compound  symmetry  case  theory  remark  q_max (stable charge states) [e]
HfZrO4  P21  C on Hf's site, an ordered alloy  r2SCAN with HSE06 band edges  a further charge may be stable  3